First-principles data

| Compound | Symmetry | Theory | Remark | net magnetization [μB per atom] |
|---|---|---|---|---|
| NiSiB₂O₆ | R-3 | r²SCAN+U | the magnetic order is undecided | 0.2 |